vdW-DF-C09 run on trigonal Ta4CN (space group P-3m1, trigonal) finished: cell volume per atom = 13.4 Å³ per atom
r2SCAN run on W2Nb4C5Si (space group P3m1) finished: DOS within ~0.4 eV of EF = 0.513 states/eV per atom
r2SCAN run on Cs2Hg3Zr2S8 (space group P-1) finished: lattice parameter a = 6.786 Å, unit cell dimension b = 8.109 Å, c = 9.198 Å, density ρ = 4.772 g/cm³, average nearest-neighbor distance = 2.571 Å
HSE06 run on L21 MnFe2Si, +1.5% uniaxial strain along [001] finished: net magnetic moment μ = 2.17 Bohr magnetons per atom [measured: unstrained MnFe2Si (L21, Fm-3m): saturation moment per atom = 0.44 μB (spontaneous magnetisation at 4.2 or 5 K)]
r²SCAN-L run on orthorhombic Hf3ZrCN3 (space group Pmm2, orthorhombic) finished: E_form = -1.72 eV per atom
PET-OMAD-S (machine-learned potential) run on Cu3ScAl2O6 (space group C2/m) finished: Voigt–Reuss–Hill shear modulus = 72.98 GPa, modulus of elasticity (Hill average) = 190.8 GPa, highest phonon frequency at q = 0 for the cell used in the calculation = 729.4 cm⁻¹, mixing enthalpy with respect to R-3m CuAlO2 and R-3m CuScO2 = 29.35 meV per atom, polycrystalline Poisson's ratio ν (Hill average) = 0.307, longitudinal sound speed in the polycrystalline material = 7.269 km/s
LDA run on rhombohedral V2Ta3 (space group R-3m, rhombohedral), on the lattice of V2Mo3 finished: calculated band gap Eg = 0.00 eV
GW (G0W0@PBEsol) run on orthorhombic Li2BaGeSe2S2 (space group Fmm2, orthorhombic) finished: calculated band gap Eg = 3.15 eV
r2SCAN run on TaAlSeCl4 (space group C2) finished: conduction-band effective mass = 2.28 m₀
HSE06 run on MnP-type WP (space group Pnma, orthorhombic), +2% biaxial strain in the (010) plane, other dimensions held finished: frequency of the lowest Γ-point optical mode (negative values denote imaginary frequencies) = 114.6 cm⁻¹
PBEsol run on tetragonal ordered Cs0.5Rb1.5Se (space group P-4m2, tetragonal), on the lattice of CsRb3S2 finished: calculated direct band gap = 1.968 eV
r2SCAN run on orthorhombic Ta2NbAsSb2 (space group Amm2, orthorhombic) (remark: without LO-TO splitting) finished: maximum zone-center phonon frequency (no LO-TO splitting) = 242 cm⁻¹